Computed values

1. KInO₂ (P6₃/mmc): r²SCAN density 5.34 g/cm³, energy above competing phases -116 meV/atom, cohesive energy 4.05 eV/atom